Calculated properties

body-centered cubic lithium metal by r2SCAN+D3(BJ) → elastic stiffness constant C44 11.12 GPa, Hill-averaged Poisson ratio 0.360; vs observed: C44 8.78 GPa (bcc, single crystal, 298 K), Poisson's ratio 0.36 (bcc, polycrystal, derived from measured elastic moduli)